DFT results

sulvanite-type Cu₃TaSe₄, uniaxial strain ∥ [111]: +2.4%, transverse dimensions constant by DFT (PBEsol) => total (electronic + ionic) dielectric constant 7.5